Computed values

crystal  system  method  remark  O 1s binding energy shift in the initial-state approximation, relative to the O mean in the pristine film [eV]  defect-induced initial-state shift in the O 1s binding energy of the same atom [eV]
amorphous oxide of Ga and Zn in the atomic ratio 1:2  O atom (bonded to 1 Ga and 2 Zn; 2.66 Å from the defect) at an O vacancy holding one H (charge +1; as H on metal; the missing O was bonded to 2 Ga and 1 Zn; nearest metals Ga at 2.1 Å, Zn at 2.3 Å, Ga at 2.4 Å, Ga at 3.0 Å and Zn at 3.2 Å)  r2SCAN  not checked against measurements; a learned potential made the glass; includes a lasting rearrangement of the glass; without the cell's charged background, about 0.2 eV higher per unit of positive charge; with the core hole its sign may differ  -0.36  -0.07
a-InGaZnO4 model prepared by cooling at 3 K/ps  O atom (bonded to 2 In, 1 Ga and 1 Zn; 3.08 Å from the defect) at an O vacancy with one H 2.3 Å away (charge -1; as H on metal; the missing O was bonded to 2 In and 1 Ga; the metals nearest to the vacant site are Ga at 1.4 Å, In at 1.8 Å, In at 2.2 Å, Ga at 3.3 Å and Zn at 3.5 Å)  r2SCAN  not checked against measurements; a learned potential made the glass; metals trap two of the electrons, and in HSE06 such forms are almost never as stable as charge +1; without the cell's charged background, about 0.2 eV higher per unit of positive charge; with the core hole its sign may differ  0.10  -0.26
non-crystalline In–Ga–Zn oxide with [In]:[Ga]:[Zn] = 3:2:1  O atom (bonded to 1 Ga and 2 Zn; 3.81 Å from the defect) at an O vacancy holding one H (charge -1; as H on metal; the missing O was bonded to 2 In and 1 Ga; nearest metals Ga at 1.7 Å, In at 1.8 Å, In at 2.2 Å, Ga at 3.1 Å and Ga at 3.4 Å)  r2SCAN  not checked against measurements; a learned potential made the glass; it may ionize in a larger cell; metals trap two of the electrons, and in HSE06 such forms are almost never as stable as charge +1; without the cell's charged background, about 0.2 eV higher per unit of positive charge; with the core hole its sign may differ  -0.35  -0.15
amorphous oxide of In and Ga in the atomic ratio 1:2  O atom (bonded to 2 In and 1 Ga; 2.97 Å from the defect) at interstitial H (charge -1; as H on metal; nearest metals Ga at 1.7 Å, In at 2.1 Å, Ga at 2.5 Å, Ga at 3.1 Å and Ga at 3.4 Å)  r2SCAN  not checked against measurements; a learned potential made the glass; usually not the lowest form at this charge; without the cell's charged background, about 0.2 eV higher per unit of positive charge; with the core hole its sign may differ  0.15  0.11
non-crystalline In–Ga–Zn oxide with [In]:[Ga]:[Zn] = 2:3:1  O atom (bonded to 2 In and 2 Ga; 2.86 Å from the defect) at an O vacancy holding two H (charge 0; as two H on metals; the missing O was bonded to 1 In and 2 Ga; nearest metals Ga at 1.8 Å, In at 2.2 Å, Ga at 2.4 Å, Ga at 3.4 Å and Ga at 3.8 Å)  r2SCAN  not checked against measurements; a learned potential made the glass; with the core hole its sign may differ  -0.12  0.01
amorphous oxide of In and Zn in the atomic ratio 2:1  O atom (bonded to 2 In and 2 Zn; 4.00 Å from the defect) at interstitial H (charge -1; as a hydroxyl; nearest metals In at 2.6 Å, In at 2.8 Å, In at 2.8 Å, In at 2.8 Å and In at 3.2 Å)  r2SCAN  not checked against measurements; a learned potential made the glass; it may ionize in a larger cell; metals trap two of the electrons, and in HSE06 such forms are almost never as stable as charge +1; includes a lasting rearrangement of the glass; without the cell's charged background, about 0.2 eV higher per unit of positive charge; with the core hole its sign may differ  0.18  0.02
non-crystalline In–Ga–Zn oxide with [In]:[Ga]:[Zn] = 3:1:2  O atom (bonded to 3 In; 3.45 Å from the defect) at interstitial H (charge -1; as a hydroxyl; nearest metals Ga at 2.3 Å, Zn at 2.6 Å, In at 2.7 Å, Ga at 2.8 Å and In at 2.8 Å)  r2SCAN  not checked against measurements; a learned potential made the glass; it may ionize in a larger cell; metals trap two of the electrons, and in HSE06 such forms are almost never as stable as charge +1; without the cell's charged background, about 0.2 eV higher per unit of positive charge; with the core hole its sign may differ  -0.25  0.10
amorphous In-Ga-Zn oxide (In:Ga:Zn = 1:3:2)  O atom (bonded to 1 In and 2 Zn; 3.01 Å from the defect) at an O vacancy (charge 0; the missing O was bonded to 2 In, 1 Ga and 1 Zn; nearest metals In at 1.8 Å, Zn at 1.9 Å, In at 2.3 Å, Zn at 3.2 Å and Ga at 3.2 Å)  r2SCAN  not checked against measurements; a learned potential made the glass; includes a lasting rearrangement of the glass; with the core hole its sign may differ  -0.64  0.35
amorphous oxide of Ga and Zn in the atomic ratio 1:5  O atom (bonded to 4 Zn; 2.58 Å from the defect) at an O vacancy (charge +2; the missing O was bonded to 1 Ga and 3 Zn; nearest metals Zn at 2.2 Å, Zn at 2.4 Å, Zn at 2.8 Å, Ga at 2.9 Å and Ga at 3.1 Å)  r2SCAN  not checked against measurements; a learned potential made the glass; includes a lasting rearrangement of the glass; without the cell's charged background, about 0.2 eV higher per unit of positive charge; with the core hole its sign may differ  0.90  0.59
amorphous Ga2O3  O atom (bonded to 3 Ga; 2.36 Å from the defect) at an O vacancy holding one H (charge -1; as H on metal; the missing O was bonded to 3 Ga; nearest metals Ga at 1.4 Å, Ga at 1.7 Å, Ga at 2.1 Å, Ga at 3.1 Å and Ga at 3.5 Å)  r2SCAN  not checked against measurements; a learned potential made the glass; metals trap two of the electrons; without the cell's charged background, about 0.2 eV higher per unit of positive charge; with the core hole its sign may differ  -0.07  -0.42
amorphous In-Zn oxide (In:Zn = 1:5)  O atom (bonded to 4 Zn; 2.55 Å from the defect) at an O vacancy (charge +2; the missing O was bonded to 1 In and 3 Zn; nearest metals Zn at 2.4 Å, Zn at 2.5 Å, Zn at 2.7 Å, Zn at 3.1 Å and In at 3.1 Å)  r2SCAN  not checked against measurements; a learned potential made the glass; includes a lasting rearrangement of the glass; without the cell's charged background, about 0.2 eV higher per unit of positive charge; with the core hole its sign may differ  0.23  0.42
non-crystalline In–Ga–Zn oxide with [In]:[Ga]:[Zn] = 4:1:1  O atom (bonded to 2 In and 1 Ga; 2.73 Å from the defect) at an O vacancy holding one H (charge -1; as H on metal; the missing O was bonded to 3 In and 1 Zn; nearest metals In at 1.9 Å, Zn at 2.2 Å, In at 2.3 Å, In at 2.5 Å and Ga at 3.2 Å)  r2SCAN  not checked against measurements; a learned potential made the glass; it may ionize in a larger cell; metals trap two of the electrons, and in HSE06 such forms are almost never as stable as charge +1; without the cell's charged background, about 0.2 eV higher per unit of positive charge; with the core hole its sign may differ  -0.66  -0.10
non-crystalline In–Ga–Zn oxide with [In]:[Ga]:[Zn] = 1:4:1  O atom (bonded to 1 In and 2 Ga; 3.96 Å from the defect) at interstitial H (charge +1; as a hydroxyl; nearest metals Ga at 2.5 Å, Ga at 2.6 Å, Ga at 2.6 Å, Ga at 3.1 Å and Ga at 3.2 Å)  r2SCAN  not checked against measurements; a learned potential made the glass; without the cell's charged background, about 0.2 eV higher per unit of positive charge; with the core hole its sign may differ  -0.11  0.12
amorphous oxide of In and Ga in the atomic ratio 2:1  O atom (bonded to 3 In and 1 Ga; 3.78 Å from the defect) at an O vacancy holding one H (charge -1; as H on metal; the missing O was bonded to 1 In and 2 Ga; nearest metals Ga at 1.8 Å, Ga at 2.0 Å, In at 2.4 Å, Ga at 2.8 Å and In at 3.1 Å)  r2SCAN  not checked against measurements; a learned potential made the glass; it may ionize in a larger cell; metals trap two of the electrons, and in HSE06 such forms are almost never as stable as charge +1; without the cell's charged background, about 0.2 eV higher per unit of positive charge; with the core hole its sign may differ  -0.01  -0.02
amorphous oxide of Ga and Zn in the atomic ratio 5:1  O atom (bonded to 3 Ga; 3.79 Å from the defect) at interstitial H (charge -1; as a hydroxyl; nearest metals Ga at 2.3 Å, Zn at 2.4 Å, Ga at 2.6 Å, Ga at 3.1 Å and Zn at 3.2 Å)  r2SCAN  not checked against measurements; a learned potential made the glass; metals trap two of the electrons; without the cell's charged background, about 0.2 eV higher per unit of positive charge; with the core hole its sign may differ  0.14  0.02
non-crystalline In–Ga–Zn oxide with [In]:[Ga]:[Zn] = 1:1:4  O atom (bonded to 2 In and 2 Zn; 3.34 Å from the defect) at interstitial H (charge -1; as a hydroxyl; nearest metals Ga at 2.5 Å, Zn at 2.6 Å, Zn at 2.6 Å, Zn at 2.9 Å and Ga at 2.9 Å)  r2SCAN  not checked against measurements; a learned potential made the glass; it may ionize in a larger cell; metals trap two of the electrons, and in HSE06 such forms are almost never as stable as charge +1; without the cell's charged background, about 0.2 eV higher per unit of positive charge; with the core hole its sign may differ  0.02  -0.42
amorphous oxide of In and Ga in the atomic ratio 1:1  O atom (bonded to 3 In; to 2 In and 1 Ga without the defect; 3.07 Å from the defect) at interstitial H (charge -1; as a hydroxyl; nearest metals Ga at 2.3 Å, Ga at 2.5 Å, In at 2.5 Å, In at 3.2 Å and In at 3.2 Å)  r2SCAN  not checked against measurements; a learned potential made the glass; metals trap two of the electrons, and in HSE06 such forms are almost never as stable as charge +1; includes a lasting rearrangement of the glass; without the cell's charged background, about 0.2 eV higher per unit of positive charge; with the core hole its sign may differ  -0.69  -0.77
non-crystalline In–Ga–Zn oxide with [In]:[Ga]:[Zn] = 2:1:3  O atom (bonded to 1 In, 1 Ga and 2 Zn; 2.56 Å from the defect) at an O vacancy holding one H (charge -1; as H on metal; the missing O was bonded to 2 In and 1 Ga; nearest metals Ga at 2.0 Å, In at 2.4 Å, In at 2.4 Å, Zn at 3.1 Å and Ga at 3.1 Å)  r2SCAN  not checked against measurements; a learned potential made the glass; it may ionize in a larger cell; metals trap two of the electrons, and in HSE06 such forms are almost never as stable as charge +1; includes a lasting rearrangement of the glass; without the cell's charged background, about 0.2 eV higher per unit of positive charge; with the core hole its sign may differ  0.24  0.13
non-crystalline In–Ga–Zn oxide with [In]:[Ga]:[Zn] = 1:2:1  O atom (bonded to 1 In, 1 Ga and 1 Zn; 2.85 Å from the defect) at interstitial H (charge -1; as H on metal; nearest metals Ga at 1.6 Å, In at 2.1 Å, Zn at 2.9 Å, Zn at 3.4 Å and Zn at 3.4 Å)  r2SCAN  not checked against measurements; a learned potential made the glass; usually not the lowest form at this charge; includes a lasting rearrangement of the glass; without the cell's charged background, about 0.2 eV higher per unit of positive charge; with the core hole its sign may differ  -0.26  -0.11
amorphous oxide of In and Zn in the atomic ratio 5:1  O atom (bonded to 4 In; 2.69 Å from the defect) at interstitial H (charge -1; as H on metal; nearest metals In at 1.8 Å, In at 1.9 Å, In at 3.0 Å, In at 3.5 Å and Zn at 3.6 Å)  r2SCAN  not checked against measurements; a learned potential made the glass; usually not the lowest form at this charge; without the cell's charged background, about 0.2 eV higher per unit of positive charge; with the core hole its sign may differ  0.43  -0.04
non-crystalline In–Ga–Zn oxide with [In]:[Ga]:[Zn] = 5:1:3  O atom (bonded to 2 In and 2 Zn; to 2 In and 1 Zn without the defect; 2.61 Å from the defect) at interstitial H (charge -1; as H on metal; nearest metals Zn at 1.7 Å, Zn at 1.9 Å, In at 2.3 Å, Ga at 2.4 Å and Zn at 3.1 Å)  r2SCAN  not checked against measurements; a learned potential made the glass; usually not the lowest form at this charge; without the cell's charged background, about 0.2 eV higher per unit of positive charge; with the core hole its sign may differ  -0.23  0.06
non-crystalline In–Ga–Zn oxide with [In]:[Ga]:[Zn] = 5:1:6  O atom (bonded to 2 In and 1 Ga; 1.58 Å from the defect) at interstitial H (charge +1; as a hydroxyl; nearest metals Zn at 2.4 Å, Zn at 2.4 Å, In at 2.6 Å, Ga at 2.7 Å and In at 2.9 Å)  r2SCAN  not checked against measurements; a learned potential made the glass; without the cell's charged background, about 0.2 eV higher per unit of positive charge; with the core hole its sign may differ  0.72  0.43
amorphous oxide of In and Ga in the atomic ratio 1:5  O atom (neighbours Ga at 1.87 Å (which has 5 O), Ga at 1.97 Å (4 O), In at 2.03 Å (6 O); 3.56 Å from the defect) at an O vacancy (charge 0; the missing O was bonded to 4 Ga; nearest metals Ga at 1.9 Å, Ga at 1.9 Å, Ga at 2.4 Å, Ga at 2.8 Å and Ga at 3.1 Å)  r2SCAN  not checked against measurements; a learned potential made the glass; includes a lasting rearrangement of the glass; with the core hole its sign may differ  -0.67  -0.80
amorphous In-Ga-Zn oxide (In:Ga:Zn = 10:1:1)  O atom (bonded to 2 In and 2 Ga; to 2 Ga and 1 Zn without the defect; 2.22 Å from the defect) at an O vacancy with one H 3.3 Å away (charge -1; as H on metal; the missing O was bonded to 2 Ga and 1 Zn; the metals nearest to the vacant site are Ga at 1.6 Å, In at 2.0 Å, Ga at 2.2 Å, Zn at 3.3 Å and In at 3.7 Å)  r2SCAN  not checked against measurements; a learned potential made the glass; it may ionize in a larger cell; metals trap two of the electrons, and in HSE06 such forms are almost never as stable as charge +1; includes a lasting rearrangement of the glass; without the cell's charged background, about 0.2 eV higher per unit of positive charge; with the core hole its sign may differ  -0.13  -0.43
amorphous oxide of In and Ga in the atomic ratio 3:1  O atom (bonded to 3 In and 1 Ga; 2.69 Å from the defect) at interstitial H (charge -1; as a hydroxyl; nearest metals In at 2.5 Å, Ga at 2.7 Å, In at 2.8 Å, In at 2.8 Å and In at 3.1 Å)  r2SCAN  not checked against measurements; a learned potential made the glass; metals trap two of the electrons, and in HSE06 such forms are almost never as stable as charge +1; without the cell's charged background, about 0.2 eV higher per unit of positive charge; with the core hole its sign may differ  -0.02  -0.07
amorphous oxide of In and Zn in the atomic ratio 1:2  O atom (bonded to 1 In and 3 Zn; 3.16 Å from the defect) at an O vacancy (charge +2; the missing O was bonded to 5 Zn; nearest metals Zn at 2.0 Å, Zn at 2.1 Å, Zn at 2.1 Å, Zn at 2.5 Å and Zn at 2.5 Å)  r2SCAN  not checked against measurements; a learned potential made the glass; includes a lasting rearrangement of the glass; without the cell's charged background, about 0.2 eV higher per unit of positive charge; with the core hole its sign may differ  0.00  -0.29
non-crystalline In–Ga–Zn oxide with [In]:[Ga]:[Zn] = 2:1:2  O atom (bonded to 1 In, 1 Ga and 2 Zn; to 1 Ga and 2 Zn without the defect; 2.94 Å from the defect) at two interstitial H from a split H2 (charge 0; as one H on metal and a hydroxyl; the metals nearest to either H are Zn at 1.6 Å, In at 2.7 Å, In at 2.8 Å, Zn at 2.8 Å and In at 3.1 Å)  r2SCAN  not checked against measurements; a learned potential made the glass; with the core hole its sign may differ  0.35  -0.01
In2O3 (amorphous)  O atom (bonded to 4 In; 2.78 Å from the defect) at an O vacancy (charge 0; the missing O was bonded to 3 In; nearest metals In at 1.8 Å, In at 2.0 Å, In at 2.6 Å, In at 3.5 Å and In at 3.8 Å)  r2SCAN  not checked against measurements; a learned potential made the glass; the structure isn't a minimum in HSE06; with the core hole its sign may differ  -0.02  0.22
amorphous oxide of In and Zn in the atomic ratio 1:1  O atom (bonded to 4 Zn; 3.60 Å from the defect) at interstitial H (charge -1; as a hydroxyl; nearest metals Zn at 2.5 Å, Zn at 2.5 Å, In at 2.6 Å, In at 2.9 Å and In at 3.1 Å)  r2SCAN  not checked against measurements; a learned potential made the glass; it may ionize in a larger cell; metals trap two of the electrons, and in HSE06 such forms are almost never as stable as charge +1; includes a lasting rearrangement of the glass; without the cell's charged background, about 0.2 eV higher per unit of positive charge; with the core hole its sign may differ  -0.07  0.00
non-crystalline In–Ga–Zn oxide with [In]:[Ga]:[Zn] = 1:3:6  O atom (bonded to 1 In, 1 Ga and 1 Zn; 3.83 Å from the defect) at an O vacancy holding one H (charge +1; as H on metal; the missing O was bonded to 1 In, 1 Ga and 2 Zn; nearest metals Zn at 1.9 Å, Zn at 2.0 Å, Ga at 2.4 Å, In at 2.4 Å and Zn at 2.9 Å)  r2SCAN  not checked against measurements; a learned potential made the glass; without the cell's charged background, about 0.2 eV higher per unit of positive charge; with the core hole its sign may differ  -0.10  -0.05
amorphous Ga-Zn oxide (Ga:Zn = 1:1)  O atom (neighbours Ga at 1.82 Å (which has 4 O), Ga at 1.90 Å (3 O), Zn at 1.96 Å (4 O); 3.5 Å from the defect) at an O vacancy (charge 0; the missing O was bonded to 3 Ga; nearest metals Ga at 1.5 Å, Ga at 1.9 Å, Ga at 2.1 Å, Zn at 3.2 Å and Zn at 3.6 Å)  r2SCAN  not checked against measurements; a learned potential made the glass; includes a lasting rearrangement of the glass; with the core hole its sign may differ  -0.24  -0.43